Relaxed structures from a DFT study of an O vacancy near the interface of Al2O3 on Ge(001)

They can include metastable forms and reference structures, such as a clean host or a free molecule. Learned potentials proposed many of the starting structures, and made any amorphous part.

A periodic cell (Al104Ge192H8O179, charge +1, net moment 1 μB), relaxed in HSE06:
483
Lattice="11.3521 11.3521 0 -11.3521 11.3521 0 0.9681 0.4424 29.8057" pbc="T T T"
O 8.55 8.741 0.086
O -2.824 8.759 0.079
Ge -6.331 10.562 0.443
Ge 5.02 10.566 0.441
Ge -9.271 13.321 0.514
Ge 2.06 13.31 0.514
Ge -6.942 15.587 0.472
Ge 4.385 15.596 0.473
Ge -0.746 4.883 0.74
Ge -3.869 12.771 0.705
Ge 7.47 12.785 0.675
Ge -0.756 16.236 0.745
Ge 1.087 6.555 0.808
Ge -3.88 7.459 0.813
Ge 1.079 17.911 0.806
Ge -3.876 18.807 0.842
Ge -1.471 9.713 0.863
Ge -1.456 21.076 0.865
Ge 0.321 3.047 1.927
Ge 3.092 5.754 1.95
Ge -8.004 11.658 1.899
Ge 3.344 11.66 1.899
Ge -5.368 14.297 1.925
Ge 5.971 14.299 1.913
Ge 0.303 14.392 1.925
Ge -5.51 8.8 1.99
Ge 5.848 8.813 1.998
Ge 3.077 17.109 1.955
Ge -2.502 5.858 2.092
Ge 0.251 8.485 2.071
Ge -2.498 17.209 2.114
Ge 0.257 19.842 2.072
Ge -2.566 11.416 2.2
Ge 8.785 11.435 2.176
Ge -9.591 10.132 3.227
Ge 1.758 10.128 3.227
Ge -6.883 7.266 3.334
Ge 4.476 7.267 3.336
Ge -1.055 1.563 3.382
Ge -4.015 4.418 3.361
Ge -1.061 12.912 3.391
Ge -4.013 15.77 3.374
Ge 1.774 4.327 3.467
Ge -4.013 10.011 3.55
Ge 7.348 10.03 3.545
Ge -6.718 12.957 3.494
Ge 4.631 12.959 3.493
Ge 1.76 15.675 3.462
Ge -1.165 7.241 3.615
Ge -1.159 18.602 3.619
Ge -2.547 2.985 4.775
Ge -5.417 5.862 4.781
Ge 5.94 5.865 4.789
Ge -8.269 8.693 4.771
Ge 3.088 8.692 4.772
Ge -10.985 11.494 4.786
Ge 0.367 11.494 4.787
Ge -2.549 14.338 4.783
Ge 0.318 5.761 4.872
Ge -5.37 11.499 4.914
Ge 5.984 11.504 4.913
Ge -8.183 14.311 4.91
Ge 3.16 14.313 4.904
Ge 0.315 17.114 4.872
Ge -2.58 8.656 4.978
Ge -2.577 20.018 4.975
Ge 1.701 7.253 6.242
Ge -6.837 10.069 6.243
Ge 4.524 10.068 6.244
Ge 1.697 18.606 6.242
Ge -1.134 4.367 6.252
Ge -4.011 7.208 6.307
Ge -1.098 10.114 6.255
Ge -9.612 12.884 6.288
Ge -3.932 12.93 6.274
Ge 1.738 12.887 6.287
Ge 7.425 12.932 6.275
Ge -1.138 15.727 6.254
Ge -6.786 15.788 6.261
Ge 4.558 15.79 6.254
Ge -4.003 18.568 6.307
Ge -1.095 21.468 6.258
Ge 0.284 2.962 7.678
Ge -2.552 5.782 7.677
Ge 3.135 5.84 7.673
Ge -5.429 8.663 7.681
Ge 0.276 8.656 7.675
Ge 5.937 8.666 7.688
Ge -8.21 11.466 7.709
Ge -2.514 11.518 7.694
Ge 3.145 11.47 7.7
Ge 8.842 11.515 7.699
Ge 0.28 14.322 7.674
Ge -5.371 14.354 7.681
Ge 5.975 14.358 7.669
Ge -2.546 17.146 7.686
Ge 3.128 17.195 7.671
Ge 0.274 20.006 7.68
Ge -1.111 1.569 9.131
Ge 1.709 4.402 9.086
Ge -1.149 7.221 9.096
Ge 4.535 7.251 9.103
Ge -3.979 10.084 9.075
Ge 1.703 10.065 9.084
Ge 7.389 10.079 9.094
Ge -6.788 12.915 9.108
Ge -1.117 12.931 9.123
Ge 4.565 12.917 9.097
Ge -3.947 15.741 9.114
Ge 7.395 15.737 9.108
Ge 1.697 15.763 9.087
Ge -1.148 18.582 9.118
Ge 4.522 18.605 9.104
Ge 1.698 21.411 9.092
Ge 3.101 2.953 10.527
Ge 0.292 5.815 10.528
Ge 5.985 5.838 10.483
Ge -2.595 8.638 10.501
Ge 3.094 8.648 10.504
Ge 8.776 8.646 10.548
Ge -5.346 11.518 10.545
Ge 0.317 11.505 10.494
Ge 6.007 11.525 10.535
Ge 11.673 11.494 10.513
Ge 3.098 14.312 10.507
Ge 8.788 14.311 10.537
Ge 5.974 17.191 10.476
Ge 3.082 19.995 10.519
Ge -2.549 14.325 10.552
Ge 0.293 17.174 10.552
Ge 4.564 4.41 11.848
Ge -1.146 10.098 11.827
Ge 4.553 15.762 11.837
Ge -1.121 4.357 11.923
Ge -6.845 10.084 11.87
Ge 4.515 10.091 11.859
Ge 10.223 10.112 11.892
Ge 1.695 1.528 12.007
Ge -4.018 7.233 11.962
Ge 7.343 7.217 11.987
Ge 1.685 7.27 11.963
Ge -3.921 12.916 12.024
Ge 1.698 12.89 11.985
Ge 7.431 12.901 12.024
Ge -1.117 15.724 11.965
Ge 1.682 18.62 12.001
Ge -2.533 5.79 13.312
Ge 3.161 5.798 13.273
Ge -5.496 8.691 13.325
Ge 5.854 8.69 13.318
Ge 0.223 8.761 13.308
Ge -5.413 14.401 13.336
Ge 5.938 14.404 13.306
Ge 3.172 17.142 13.295
Ge 0.166 2.869 13.421
Ge -8.194 11.435 13.403
Ge 3.145 11.444 13.372
Ge -2.423 11.453 13.383
Ge 8.93 11.48 13.436
Ge 0.243 14.263 13.439
Ge -2.551 17.119 13.379
Ge 0.244 20.114 13.38
Ge 1.719 4.337 14.598
Ge -4.038 10.129 14.648
Ge -1.199 7.331 14.676
Ge 7.332 10.084 14.659
Ge 4.656 12.849 14.706
Ge 1.804 15.68 14.699
Ge -1.209 18.678 14.736
Ge 4.466 7.241 14.77
Ge 1.63 10.124 14.829
Ge -6.699 12.861 14.752
Ge 7.469 15.677 14.767
Ge 4.489 18.571 14.791
Ge -3.883 15.612 14.853
Ge 1.657 21.49 14.906
Ge -1.065 12.823 15.024
Ge 10.11 12.968 15.12
Ge 0.348 5.89 15.841
Ge 0.396 17.269 15.868
Ge 2.962 2.755 16.015
Ge -5.068 6.05 16
Ge 6.234 6.026 15.962
Ge -2.827 8.59 16.044
Ge 6.442 11.866 15.991
Ge -4.844 11.958 16.021
Ge 2.681 8.36 16.147
Ge 8.463 8.526 16.125
Ge 3.118 14.116 16.117
Ge -3.034 13.705 16.212
Ge 2.78 19.718 16.2
Ge 7.943 13.831 16.373
Ge 0.548 0.402 16.515
Ge 0.663 11.705 16.577
O -3.859 7.217 16.676
O 1.432 7.05 16.84
O 7.432 7.149 16.753
O 1.483 18.449 16.879
H -0.369 5.183 17.007
O 1.702 1.852 17.061
O 1.794 13.202 17.093
H -0.291 16.607 17.086
O -2.261 9.493 17.393
H -5.29 11.642 17.441
H 5.925 11.554 17.376
O 6.428 14.544 17.362
O 3.376 3.586 17.541
O 3.115 9.318 17.505
O 8.988 9.336 17.55
O -5.133 14.667 17.521
O 5.482 5.937 17.605
O -7.941 9.058 17.642
O 5.944 9.101 17.713
O 3.606 14.846 17.659
O 5.775 17.207 17.719
O -2.603 13.803 17.949
O 0.325 22.248 18.007
O -4.94 9.118 18.12
O 0.349 10.944 18.086
O 8.725 13.67 18.051
Al -6.403 15.633 18.156
Al 6.234 7.492 18.365
Al 5.281 15.571 18.4
Al -4.761 7.351 18.545
Al 1.8 3.141 18.562
Al 0.99 6.717 18.621
Al 4.457 9.275 18.574
Al 1.888 14.454 18.594
Al 1.003 18.002 18.596
Al -6.59 9.159 18.707
O 1.767 16.405 18.807
O 1.726 5.083 18.86
Al -4.331 13.829 18.893
O 0.052 3.05 18.991
Al -2.961 9.336 19.008
Al 7.078 13.78 18.959
O 0.113 14.363 19.009
O 5.79 12.655 19.113
Al 8.437 9.31 19.195
O -5.555 12.632 19.198
O -0.603 6.153 19.345
O 1.263 8.248 19.298
O -3.217 7.564 19.388
Al 0.376 9.735 19.407
O -0.546 17.459 19.436
O 0.9 19.53 19.41
Al 0.314 21.201 19.398
O 7.585 7.737 19.531
O 4.785 7.804 19.504
Al -1.461 13.523 19.526
O -6.278 7.68 19.608
Al 9.857 13.545 19.553
O 6.633 15.302 19.737
O 4.47 4.679 19.765
O -1.268 9.121 19.843
O 4.404 16.111 19.828
O -6.904 10.403 19.92
O 4.38 10.477 19.877
O 7.62 10.623 20.009
O -1.301 20.528 19.989
Al -0.136 4.547 20.073
O -3.672 10.569 20.057
Al 5.956 11.334 20.138
O -3.146 13.08 20.126
O -4.395 15.148 20.109
Al -0.144 15.821 20.121
O 2.515 2.963 20.195
Al -5.32 11.295 20.193
O 2.537 14.331 20.242
Al -1.548 7.396 20.335
O 8.104 13.238 20.343
Al 2.758 16.238 20.335
Al 2.794 4.844 20.362
O 10.242 12.008 20.516
Al -0.84 18.883 20.495
O -1.037 11.997 20.579
O -1.569 3.707 20.707
O 1.382 10.665 20.711
O -1.586 15 20.675
O 1.355 22.049 20.68
Al -8.245 10.489 21.096
Al 3.108 10.484 21.116
Al -5.646 15.836 21.125
Al 5.649 15.771 21.148
O 3.018 17.886 21.122
O 3.049 6.451 21.178
Al 4.523 7.508 21.23
O 1.107 4.896 21.302
Al 7.285 7.294 21.253
Al -2.779 11.655 21.278
Al -3.17 14.516 21.347
O 1.116 16.258 21.311
Al 4.578 18.853 21.303
O 5.863 6.241 21.394
Al 8.318 11.684 21.412
Al 11.562 11.784 21.648
Al 8.407 14.463 21.612
O -0.158 7.295 21.731
Al 0.304 11.759 21.668
O 5.689 17.468 21.704
O -2.352 18.444 21.665
O -2.563 6.982 21.822
Al 2.648 2.371 21.865
Al 1.436 6.539 21.946
O 6.325 11.729 21.855
Al 2.754 13.726 21.901
O 6.321 8.565 21.978
O -7.837 9 22.013
O 3.538 8.978 21.995
O -5.137 11.492 21.97
O -7.922 12.026 22.015
O 3.494 11.999 22.031
O 0.066 18.717 22.017
O -5.122 8.499 22.13
O 4.564 14.667 22.081
O -6.82 14.839 22.051
Al 1.575 17.797 22.107
O 0.919 1.882 22.312
Al -4.26 6.978 22.294
O 1.003 13.212 22.333
O 7.268 15.556 22.345
O -2.765 13.074 22.442
O -4.031 15.638 22.448
O 8.808 13.012 22.581
O 8.445 10.326 22.713
O -2.844 10.353 22.655
Al 5.008 11.984 23.006
Al -1.3 7.086 23.061
Al -4.59 9.89 23.084
O 11.264 10.864 23.149
Al -6.458 11.958 23.054
Al -1.345 18.447 23.123
Al 6.811 9.685 23.208
O -0.06 10.872 23.17
O 2.542 3.224 23.478
O 2.587 14.557 23.537
O 1.742 6.668 23.608
Al 3.891 9.082 23.746
O 1.98 17.726 23.736
Al -7.471 9.085 23.767
O 5.199 10.369 23.752
Al 4.306 14.799 23.835
Al -7.103 14.861 23.78
O -6.237 10.402 23.882
O -3.942 6.435 23.957
Al -1.591 10.238 23.953
Al 9.755 10.257 23.977
Al 0.866 2.686 24.054
Al -2.52 13.149 24.137
Al 0.903 13.992 24.053
Al -4.291 15.689 24.127
Al 7.113 15.937 24.106
O -0.965 5.779 24.245
O -1.337 8.451 24.166
O -0.936 17.12 24.238
O -1.359 19.821 24.213
O -6.525 13.233 24.26
O 4.868 13.16 24.304
Al 8.865 13.188 24.297
O -1.085 14.18 24.346
O -1.058 2.894 24.422
O 4.51 7.617 24.356
O 4.468 18.973 24.39
O 5.308 16.121 24.539
O -6.025 16.151 24.499
O -8.764 10.012 24.631
O 2.635 10.026 24.632
Al 1.065 10.892 24.577
O 7.376 14.112 24.564
Al 1.049 22.258 24.554
Al 0.777 5.916 24.739
O -3.998 13.988 24.658
O -4.213 9.131 24.818
Al 0.796 17.214 24.787
O 7.148 9.052 24.895
O 1.306 1.226 25.04
O -2.322 11.579 24.95
O 9.04 11.564 24.996
O 1.312 12.561 25.082
O 0.873 4.228 25.18
O 0.784 15.515 25.205
Al -1.386 15.671 25.33
Al -1.417 4.395 25.399
Al 4.929 6.363 25.435
Al 7.753 7.414 25.391
Al -3.725 7.48 25.367
Al 4.885 17.694 25.436
O -0.115 10.041 25.587
O -3.209 16.047 25.565
O -0.121 21.424 25.593
O -3.192 4.7 25.675
Al -0.637 8.248 25.939
Al -6.172 12.846 26.008
Al 5.199 12.791 26.049
Al -0.607 19.627 25.972
O 0.67 6.977 26.148
O 0.681 18.35 26.129
Al -4.938 9.991 26.25
O -4.78 11.743 26.156
O 6.601 11.693 26.182
Al 6.456 9.943 26.33
Al 7.312 14.578 26.319
O 6.398 6.842 26.448
O -2.318 7.647 26.396
Al 3.258 10.144 26.373
Al -8.099 10.158 26.357
O -7.625 11.948 26.406
Al -4.035 14.565 26.389
O -5.022 6.886 26.464
O 3.731 11.929 26.463
O -2.248 18.978 26.476
O 2.769 3.098 26.641
O 3.792 5.877 26.697
Al -2.956 11.685 26.696
Al 8.415 11.668 26.732
Al -9.222 12.796 26.738
O 2.737 14.451 26.682
O 3.757 17.233 26.726
Al 2.127 12.786 26.785
O 5.683 14.288 26.817
O -5.712 14.36 26.794
O 4.89 9.592 26.949
O 8.536 13.488 26.876
Al 0.923 3.836 26.955
O -0.89 4.053 27.05
O 2.777 8.495 26.951
O -6.473 9.621 26.952
O -2.886 13.478 27.039
Al 0.872 15.16 26.985
O -0.956 15.348 27.024
O 2.764 19.873 26.963
O -9.638 10.984 27.224
O 1.704 10.955 27.226
Al 2.155 6.829 27.265
O -3.441 9.976 27.299
O 7.954 9.953 27.348
Al 2.15 18.204 27.266
Al -0.082 10.556 27.427
Al -0.065 21.944 27.443
O 0.593 2.165 27.477
O -1.359 11.729 27.533
O 0.58 13.502 27.534
Al 3.487 4.342 27.592
O 9.995 11.746 27.582
Al 3.412 15.719 27.626
O -0.653 8.899 27.652
O -0.601 20.28 27.677
Al -1.222 13.591 27.796
Al 10.148 13.629 27.758
O 1.73 16.455 27.842
O 1.801 5.085 27.85
Al -2.385 8.677 27.925
Al 9.026 8.671 27.992
Al -4.965 6.832 28.272
Al 6.427 6.81 28.273
Al 3.886 8.6 28.427
Al 3.884 19.98 28.429
O -3.359 7.479 28.893
H -5.792 10.52 28.889
H 5.553 10.504 28.898
O -5.082 16.533 28.876
O 6.232 16.556 28.88
O -3.338 18.816 28.921
O 2.554 7.323 28.968
O 5.262 7.774 29.03
Al 2.137 11.026 28.994
Al -9.202 11.057 28.993
O -8.733 12.728 28.986
O 2.611 12.698 28.993
O 2.55 18.679 28.969
O -6.106 7.8 29.061
H -0.349 5.04 29.169
H -0.382 16.398 29.183
O 0.419 10.782 29.294
O 0.435 22.167 29.307
O 3.977 3.773 29.357
O 3.306 9.911 29.441
O 9.582 13.953 29.408
O 3.935 15.136 29.365
O -8.05 9.931 29.453
O -1.709 13.913 29.472
O -4.049 12.106 29.719
O 7.3 12.103 29.692

A periodic cell (Al104Ge192H8O179), relaxed in HSE06:
483
Lattice="11.3521 11.3521 0 -11.3521 11.3521 0 0.9681 0.4424 29.8057" pbc="T T T"
O -2.821 8.74 0.079
O 8.536 8.738 0.079
Ge -6.34 10.558 0.432
Ge 5.012 10.555 0.426
Ge -9.293 13.31 0.52
Ge 2.054 13.306 0.518
Ge -6.958 15.591 0.458
Ge 4.38 15.586 0.477
Ge -0.752 4.88 0.738
Ge -3.887 12.779 0.677
Ge 7.465 12.778 0.668
Ge -0.755 16.229 0.744
Ge 1.081 6.555 0.8
Ge -3.884 7.448 0.819
Ge 1.075 17.907 0.807
Ge -3.88 18.797 0.792
Ge -1.474 9.705 0.861
Ge -1.477 21.054 0.858
Ge 0.311 3.046 1.931
Ge 3.084 5.753 1.945
Ge 3.341 11.65 1.89
Ge -8.011 11.652 1.894
Ge -5.381 14.298 1.912
Ge 5.971 14.293 1.913
Ge 0.308 14.394 1.934
Ge -5.511 8.801 1.986
Ge 5.846 8.794 1.972
Ge 3.075 17.106 1.955
Ge -2.504 5.852 2.098
Ge 0.25 8.483 2.07
Ge -2.509 17.206 2.094
Ge 0.248 19.839 2.071
Ge -2.57 11.426 2.174
Ge 8.783 11.428 2.167
Ge -9.595 10.125 3.226
Ge 1.756 10.125 3.225
Ge -6.882 7.263 3.333
Ge 4.474 7.264 3.326
Ge -1.063 1.559 3.381
Ge -4.018 4.412 3.363
Ge -1.064 12.909 3.385
Ge -4.017 15.766 3.363
Ge 1.769 4.326 3.463
Ge -4.011 10.02 3.536
Ge 7.342 10.018 3.526
Ge -6.724 12.955 3.486
Ge 4.627 12.951 3.486
Ge 1.764 15.675 3.468
Ge -1.165 7.24 3.614
Ge -1.169 18.592 3.611
Ge -2.55 2.982 4.776
Ge -5.414 5.861 4.783
Ge 5.937 5.862 4.781
Ge -8.266 8.69 4.771
Ge 3.088 8.688 4.766
Ge -10.988 11.492 4.783
Ge 0.365 11.491 4.785
Ge -2.551 14.335 4.778
Ge 0.318 5.761 4.87
Ge -5.37 11.5 4.907
Ge 5.982 11.494 4.903
Ge -8.186 14.311 4.904
Ge 3.165 14.308 4.905
Ge 0.312 17.112 4.87
Ge -2.579 8.662 4.969
Ge -2.582 20.015 4.966
Ge -1.134 4.369 6.249
Ge 1.702 7.251 6.24
Ge -6.829 10.066 6.242
Ge 4.523 10.064 6.24
Ge 1.699 18.603 6.24
Ge -4.004 7.213 6.302
Ge -1.096 10.111 6.256
Ge -9.614 12.884 6.284
Ge -3.931 12.926 6.271
Ge 1.739 12.883 6.286
Ge 7.421 12.924 6.268
Ge -1.137 15.721 6.252
Ge -6.787 15.786 6.257
Ge 4.565 15.784 6.257
Ge -4.005 18.566 6.301
Ge -1.098 21.464 6.253
Ge 0.284 2.965 7.674
Ge -2.542 5.791 7.678
Ge 3.135 5.839 7.671
Ge -5.414 8.665 7.685
Ge 0.279 8.653 7.677
Ge 5.936 8.664 7.685
Ge -8.207 11.465 7.7
Ge -2.511 11.515 7.696
Ge 3.146 11.463 7.7
Ge 8.841 11.515 7.695
Ge 0.283 14.317 7.675
Ge 5.982 14.348 7.675
Ge -5.371 14.351 7.676
Ge -2.545 17.145 7.678
Ge 3.134 17.191 7.67
Ge 0.277 20.006 7.676
Ge -1.111 1.572 9.124
Ge -3.94 4.383 9.103
Ge 1.707 4.405 9.087
Ge -1.141 7.227 9.111
Ge -6.818 7.251 9.1
Ge 4.534 7.25 9.102
Ge -3.964 10.081 9.092
Ge 1.704 10.061 9.088
Ge 7.387 10.081 9.091
Ge -6.786 12.908 9.102
Ge -1.111 12.924 9.127
Ge 4.567 12.907 9.102
Ge -3.941 15.736 9.104
Ge 1.707 15.757 9.087
Ge -1.143 18.579 9.11
Ge 1.703 21.414 9.086
Ge 3.097 2.946 10.514
Ge 0.303 5.821 10.544
Ge 5.988 5.831 10.47
Ge 3.096 8.646 10.51
Ge -2.568 8.651 10.535
Ge 8.783 8.651 10.535
Ge -5.343 11.52 10.548
Ge 0.323 11.499 10.505
Ge 6.01 11.519 10.548
Ge 11.674 11.5 10.504
Ge -2.545 14.323 10.546
Ge 3.097 14.297 10.513
Ge 8.809 14.322 10.546
Ge 0.301 17.173 10.542
Ge 5.988 17.183 10.467
Ge 3.095 20 10.508
Ge 4.566 4.397 11.824
Ge 4.566 15.749 11.823
Ge -6.842 10.086 11.875
Ge -1.123 10.118 11.885
Ge 4.512 10.084 11.877
Ge 10.227 10.12 11.882
Ge 1.691 1.53 12.004
Ge -1.091 4.354 11.952
Ge -4.004 7.219 11.959
Ge 7.349 7.219 11.961
Ge 1.697 7.273 11.986
Ge -3.914 12.915 12.022
Ge 1.692 12.881 12.005
Ge 7.44 12.914 12.022
Ge -1.092 15.707 11.952
Ge 1.695 18.627 11.982
Ge -2.518 5.786 13.327
Ge 3.18 5.774 13.266
Ge -5.492 8.668 13.31
Ge 5.862 8.667 13.313
Ge -5.412 14.404 13.319
Ge 5.941 14.403 13.316
Ge -2.516 17.138 13.331
Ge 3.177 17.127 13.261
Ge 0.269 8.778 13.365
Ge -8.213 11.436 13.401
Ge 3.141 11.434 13.401
Ge -2.401 11.511 13.425
Ge 8.952 11.511 13.427
Ge 0.267 20.133 13.36
Ge 0.211 2.878 13.466
Ge 0.208 14.229 13.463
Ge -4.009 10.099 14.602
Ge 7.347 10.096 14.606
Ge 1.802 4.319 14.656
Ge -1.172 7.323 14.69
Ge -6.706 12.857 14.726
Ge 4.651 12.854 14.723
Ge 1.8 15.671 14.651
Ge -1.169 18.678 14.691
Ge 4.479 7.201 14.766
Ge -3.887 15.681 14.786
Ge 7.466 15.68 14.782
Ge 4.473 18.556 14.761
Ge 1.652 10.152 14.929
Ge 1.644 21.509 14.925
Ge -1.226 12.985 15.146
Ge 10.126 12.988 15.149
Ge 0.409 5.899 15.834
Ge 0.413 17.253 15.833
Ge -5.086 6.058 15.999
Ge 6.274 6.061 16.01
Ge -2.812 8.587 16.041
Ge 8.545 8.585 16.048
Ge 6.443 11.847 15.985
Ge -4.912 11.851 15.983
Ge -8.247 14.149 16.123
Ge 3.104 14.145 16.111
Ge 2.784 8.351 16.17
Ge 2.777 19.71 16.164
Ge -3.43 13.828 16.395
Ge 7.921 13.829 16.394
Ge 0.574 0.445 16.581
Ge 0.576 11.791 16.572
O 7.468 7.245 16.681
O -3.901 7.253 16.677
O 1.494 7.068 16.825
O 1.498 18.418 16.828
H -0.31 5.217 17.015
H -0.312 16.572 17.01
O 1.768 1.917 17.103
O 1.772 13.257 17.09
O -2.261 9.498 17.39
O 9.093 9.501 17.395
H -5.433 11.484 17.36
H 5.92 11.474 17.358
O -4.963 14.496 17.394
O 6.382 14.492 17.382
O -7.764 9.116 17.473
O 3.592 9.075 17.497
O 3.582 14.895 17.649
O 3.591 3.548 17.658
O 5.796 5.844 17.736
O 5.785 17.196 17.724
O 0.356 10.992 18.081
O -2.644 13.67 18.061
O 8.706 13.682 18.062
O 0.353 22.342 18.085
O 6.475 9.133 18.222
O -4.877 9.153 18.213
Al -6.094 15.575 18.415
Al 5.249 15.574 18.404
Al 1.843 3.163 18.583
Al 0.983 6.752 18.589
Al -4.755 7.349 18.551
Al 6.608 7.336 18.581
Al 1.843 14.493 18.574
Al 0.975 18.103 18.59
Al 4.786 9.141 18.72
Al -6.57 9.173 18.695
O 1.702 5.098 18.808
O 1.676 16.434 18.806
O 0.06 3.07 18.992
Al -3.003 9.36 18.997
Al 8.354 9.356 19.003
Al -4.301 13.751 18.99
Al 7.045 13.754 18.984
O 0.06 14.4 18.974
O 1.253 8.316 19.193
O -5.559 12.605 19.214
O 5.786 12.609 19.212
O 1.252 19.669 19.189
O -0.607 6.197 19.33
O -0.612 17.546 19.332
O -3.214 7.568 19.392
Al 0.341 9.775 19.383
O -3.196 18.913 19.392
Al 0.334 21.121 19.385
Al -1.48 13.56 19.533
Al 9.864 13.577 19.543
O -6.296 7.674 19.577
O 5.085 7.656 19.621
O 6.59 15.29 19.735
O 4.377 4.788 19.842
O -1.292 9.156 19.837
O -4.75 15.284 19.756
O 4.358 16.128 19.828
O -6.899 10.39 19.93
O 4.455 10.381 19.931
O -1.294 20.5 19.852
Al -0.158 4.579 20.045
Al -0.15 15.92 20.02
O -3.642 10.642 20.059
O 7.708 10.647 20.051
O 2.498 3.024 20.23
Al -5.325 11.277 20.222
Al 6.023 11.277 20.215
O 2.49 14.358 20.225
Al 2.716 4.941 20.34
Al -1.567 7.428 20.33
O -3.235 13.223 20.346
O 8.107 13.235 20.348
Al 2.701 16.273 20.328
Al -1.591 18.765 20.346
O -1.083 12.04 20.557
O 10.263 12.05 20.552
O -1.59 3.735 20.688
O 1.358 10.687 20.696
O -1.579 15.074 20.671
O 1.355 22.039 20.695
O 2.978 6.573 21.117
Al -8.26 10.468 21.088
Al 3.096 10.467 21.092
Al 5.613 15.775 21.139
O 2.938 17.924 21.076
Al -5.734 15.781 21.151
O 1.064 4.978 21.276
Al 4.573 7.49 21.324
Al -2.798 11.65 21.349
Al 8.547 11.659 21.345
O 1.056 16.303 21.274
Al 4.512 18.839 21.262
Al 11.618 11.787 21.648
Al -2.93 14.454 21.598
Al 8.397 14.466 21.608
O -0.191 7.369 21.715
Al 0.273 11.783 21.655
O 5.643 17.475 21.699
O -0.22 18.693 21.714
O 5.666 6.096 21.791
O -2.582 6.97 21.819
Al 2.715 2.382 21.867
Al 1.401 6.622 21.926
Al 2.725 13.738 21.872
Al 1.374 17.951 21.914
O -2.626 18.299 21.862
O -7.841 8.984 22.004
O 3.507 8.993 22.015
O -5.098 11.508 21.996
O 6.248 11.497 21.991
O -7.91 11.999 22.012
O 3.445 12.002 22.01
O -5.11 8.505 22.116
O -6.776 14.636 22.069
O 4.558 14.648 22.063
O 6.21 8.471 22.155
O 0.963 1.89 22.314
Al -4.286 6.972 22.282
O 0.97 13.237 22.324
O 7.253 15.565 22.331
O -4.065 15.543 22.353
Al 7.06 6.946 22.501
O -2.54 13.009 22.572
O 8.806 13.017 22.57
O -2.855 10.332 22.681
O 8.492 10.332 22.663
Al -1.316 7.093 23.052
Al -4.597 9.862 23.109
Al 6.748 9.861 23.103
Al -6.455 11.941 23.059
Al 4.896 11.94 23.061
Al -1.339 18.447 23.06
O -0.083 10.883 23.158
O 11.27 10.89 23.151
O 2.564 3.246 23.484
O 2.574 14.592 23.498
O 1.687 6.71 23.592
O 1.7 18.044 23.572
Al -7.502 9.059 23.761
Al 3.847 9.063 23.765
Al -7.077 14.792 23.805
Al 4.295 14.8 23.811
O -6.247 10.37 23.869
O 5.098 10.373 23.874
Al 0.886 2.685 24.042
O -3.971 6.432 23.951
Al -1.592 10.234 23.969
Al 9.753 10.247 23.95
Al 0.899 14.033 24.044
Al -4.281 15.802 24.088
Al 7.1 15.932 24.092
O -0.982 5.776 24.229
O -1.352 8.444 24.175
O -0.978 17.133 24.228
O -1.313 19.818 24.151
O -6.54 13.167 24.313
Al -2.482 13.156 24.283
O 4.822 13.169 24.31
Al 8.86 13.18 24.284
O -1.062 2.888 24.416
O 4.417 7.576 24.369
O -1.069 14.231 24.412
O 4.42 18.94 24.392
O 7.365 14.109 24.548
O -6.047 16.101 24.512
O 5.294 16.116 24.525
O -8.769 10.015 24.635
O 2.58 10.016 24.641
Al 1.04 10.907 24.566
O -3.999 14.044 24.581
Al 1.04 22.259 24.559
Al 0.76 5.917 24.724
Al 0.768 17.273 24.717
O -4.225 9.109 24.836
O 7.132 9.127 24.815
O 1.314 1.23 25.042
O -2.327 11.546 24.996
O 9.026 11.556 24.978
O 1.307 12.581 25.055
O 0.868 4.231 25.172
Al 7.632 7.412 25.23
O 0.851 15.584 25.169
Al -1.43 4.387 25.382
Al 4.894 6.329 25.425
Al -3.724 7.457 25.37
Al -1.419 15.74 25.357
Al 4.889 17.683 25.439
O -0.145 10.056 25.58
O -3.224 16.055 25.585
O -0.136 21.415 25.582
O -3.206 4.698 25.66
Al -0.645 8.245 25.934
Al -0.648 19.601 25.909
O 0.656 6.974 26.14
Al -6.185 12.808 26.054
Al 5.171 12.806 26.052
O 0.661 18.334 26.126
Al 6.414 9.96 26.248
O -4.78 11.719 26.183
O 6.575 11.719 26.168
Al -4.944 9.964 26.267
Al -4.053 14.567 26.326
Al 7.299 14.572 26.303
O -2.337 18.977 26.337
O 6.35 6.853 26.413
O -2.32 7.628 26.403
Al -8.12 10.144 26.361
Al 3.235 10.149 26.36
O -5.024 6.875 26.469
O -7.642 11.929 26.464
O 3.708 11.935 26.466
O 2.752 3.091 26.663
O 3.762 5.866 26.705
Al -2.964 11.659 26.727
Al 8.391 11.658 26.709
Al -9.246 12.788 26.747
O 2.738 14.453 26.67
O 3.751 17.226 26.719
Al 2.107 12.794 26.761
O -5.692 14.315 26.811
O 5.667 14.306 26.812
Al 0.897 3.834 26.947
O -6.487 9.599 26.948
O 4.869 9.598 26.932
O -2.841 13.485 26.898
O 8.52 13.481 26.862
Al 0.884 15.191 26.947
O -0.912 4.049 27.036
O 2.749 8.504 26.954
O -0.934 15.403 27.023
O 2.744 19.862 26.965
O -9.674 10.97 27.215
O 1.678 10.971 27.216
Al 2.137 6.833 27.26
O -3.449 9.951 27.321
O 7.901 9.952 27.306
Al 2.128 18.193 27.263
Al -0.101 10.561 27.429
Al -0.106 21.903 27.424
O 0.569 2.162 27.471
O 0.562 13.523 27.481
Al 3.437 4.35 27.613
O -0.659 8.898 27.646
O -1.38 11.733 27.577
O 9.972 11.729 27.569
Al 3.419 15.712 27.623
O -0.678 20.237 27.626
Al 10.128 13.614 27.744
Al -1.226 13.619 27.758
O 1.76 5.088 27.855
Al 8.946 8.63 27.87
Al -2.385 8.653 27.933
O 1.741 16.449 27.856
Al 6.397 6.811 28.229
Al -4.972 6.824 28.277
Al 3.884 8.611 28.408
Al 3.871 19.969 28.426
O -3.363 7.461 28.901
H -5.807 10.508 28.884
H 5.546 10.507 28.877
O -5.118 16.538 28.853
O 6.222 16.549 28.883
O -3.352 18.801 28.871
O 2.552 7.319 28.963
O 5.255 7.78 29.017
Al -9.233 11.037 28.98
Al 2.127 11.032 28.98
O -8.784 12.714 29.006
O 2.571 12.711 28.998
O 2.541 18.673 28.969
O -6.114 7.796 29.061
H -0.369 5.03 29.174
H -0.37 16.381 29.18
O 0.414 10.77 29.292
O 0.408 22.11 29.283
O 3.95 3.768 29.361
O -8.063 9.927 29.441
O 3.299 9.92 29.427
O -1.776 13.949 29.412
O 9.569 13.945 29.396
O 3.936 15.124 29.367
O -4.061 12.104 29.693
O 7.287 12.104 29.69
